DFT results

GaRhRuZr [F-43m, no. 216], (110) surface, film thickness 8.8 Å
functional: hybrid DFT (HSE06)
calculated energy gap: 0.0 eV